Sc8As4S3 (C2/m), Zr substituting for Sc (next to 2 As and 3 S), 1 in 16
functional: hybrid DFT (HSE06)
N(E) within ~0.4 eV of E_F: 0.324 states/eV per atom

hexagonal WC (P-6m2), Ti substituting for W, 1 in 18
functional: DFT (PBEsol)
N(E) within ~0.4 eV of E_F: 0.258 states/eV per atom